DFT results

Er2Al3Si2 (space group C2/m) | r2SCAN | average Bader volume of Er 16.1 Å^3 | average Bader volume of Al 15.9 Å^3 | average Bader volume of Si 24.9 Å^3
Nb2RhPd (space group P4/mmm) | r2SCAN | average Bader volume of Nb 14.0 Å^3 | average Bader volume of Rh 17.9 Å^3 | average Bader volume of Pd 17.4 Å^3
ordered VW0.5Mo0.5 (space group Fm-3m) | r2SCAN | average Bader volume of V 10.4 Å^3 | average Bader volume of W 19.5 Å^3 | average Bader volume of Mo 17.1 Å^3
C12H8BrClN2O4 (space group P-1) | r2SCAN+rVV10 | average Bader volume of C 9.6 Å^3 | average Bader volume of H 5.3 Å^3 | average Bader volume of O 17.0 Å^3 | average Bader volume of N 10.6 Å^3 | average Bader volume of Br 35.0 Å^3 | average Bader volume of Cl 29.5 Å^3
C12H12CoN10O10S2 (space group P-1) | r2SCAN+rVV10 | average Bader volume of Co 9.3 Å^3 | average Bader volume of C 10.1 Å^3 | average Bader volume of O 16.3 Å^3 | average Bader volume of N 10.9 Å^3 | average Bader volume of H 5.2 Å^3 | average Bader volume of S 4.5 Å^3
C5H9ClI5N5O (space group P-1) | r2SCAN+rVV10 | average Bader volume of C 7.4 Å^3 | average Bader volume of H 3.2 Å^3 | average Bader volume of O 18.8 Å^3 | average Bader volume of N 15.0 Å^3 | average Bader volume of I 45.7 Å^3 | average Bader volume of Cl 36.1 Å^3
CaRh2In3 (space group Cmcm) | r2SCAN | average Bader volume of Ca 14.9 Å^3 | average Bader volume of Rh 22.2 Å^3 | average Bader volume of In 22.5 Å^3
LaCrSe3 (space group Pnma) | r2SCAN | average Bader volume of La 21.0 Å^3 | average Bader volume of Cr 10.9 Å^3 | average Bader volume of Se 27.4 Å^3
Y3NiRh (space group P21/m) | r2SCAN | average Bader volume of Y 18.3 Å^3 | average Bader volume of Ni 23.1 Å^3 | average Bader volume of Rh 37.1 Å^3
Ni2Pt5Si (space group Pbam) | r2SCAN | average Bader volume of Ni 9.7 Å^3 | average Bader volume of Pt 16.7 Å^3 | average Bader volume of Si 8.1 Å^3
KNiUTe3 (space group Cmcm) | r2SCAN+rVV10 | average Bader volume of K 21.8 Å^3 | average Bader volume of Ni 16.0 Å^3 | average Bader volume of U 22.0 Å^3 | average Bader volume of Te 41.8 Å^3
TlNiAsBr6 (space group P312) | r2SCAN+U+rVV10 | average Bader volume of Tl 32.7 Å^3 | average Bader volume of Ni 11.2 Å^3 | average Bader volume of As 15.9 Å^3 | average Bader volume of Br 35.7 Å^3
NH4RbSO4 (space group Pnma) | r2SCAN | average Bader volume of Rb 25.6 Å^3 | average Bader volume of N 15.2 Å^3 | average Bader volume of H 2.5 Å^3 | average Bader volume of S 3.5 Å^3 | average Bader volume of O 17.2 Å^3
CaPbBr4 (space group C2/m) | r2SCAN+rVV10 | average Bader volume of Ca 13.8 Å^3 | average Bader volume of Pb 25.3 Å^3 | average Bader volume of Br 40.3 Å^3
Y2Ir4InSi3 (space group P-4m2) | r2SCAN | average Bader volume of Y 14.6 Å^3 | average Bader volume of Ir 23.9 Å^3 | average Bader volume of In 15.9 Å^3 | average Bader volume of Si 11.6 Å^3
Sc6P2Se3S (space group C2/m) | r2SCAN | average Bader volume of Sc 11.0 Å^3 | average Bader volume of P 27.2 Å^3 | average Bader volume of Se 29.1 Å^3 | average Bader volume of S 25.4 Å^3
C8H4ClNO2 (space group Pna21) | r2SCAN+rVV10 | average Bader volume of C 8.8 Å^3 | average Bader volume of H 5.3 Å^3 | average Bader volume of O 17.0 Å^3 | average Bader volume of N 14.1 Å^3 | average Bader volume of Cl 30.1 Å^3
Mn3Cr3S8 (space group R-3m) | r2SCAN | average Bader volume of Mn 12.7 Å^3 | average Bader volume of Cr 9.7 Å^3 | average Bader volume of S 24.0 Å^3
RbAg2ICl6 (space group P1) | r2SCAN+rVV10 | average Bader volume of Rb 27.7 Å^3 | average Bader volume of Ag 21.7 Å^3 | average Bader volume of I 28.4 Å^3 | average Bader volume of Cl 29.1 Å^3
Ba3As4P (space group Pnma) | r2SCAN+rVV10 | average Bader volume of Ba 28.6 Å^3 | average Bader volume of As 33.5 Å^3 | average Bader volume of P 20.6 Å^3
KEu4F10 (space group I4/m) | r2SCAN | average Bader volume of K 17.5 Å^3 | average Bader volume of Eu 17.3 Å^3 | average Bader volume of F 15.3 Å^3
CsRh2As2 (space group I4/mmm) | r2SCAN | average Bader volume of Cs 34.4 Å^3 | average Bader volume of Rh 18.7 Å^3 | average Bader volume of As 24.1 Å^3
Fe2P5O16 (space group P2/c) | r2SCAN+U | average Bader volume of Fe 7.2 Å^3 | average Bader volume of P 2.8 Å^3 | average Bader volume of O 16.1 Å^3
Ba2LaSbO6 (space group R-3) | r2SCAN | average Bader volume of Ba 23.8 Å^3 | average Bader volume of La 17.5 Å^3 | average Bader volume of Sb 8.9 Å^3 | average Bader volume of O 14.6 Å^3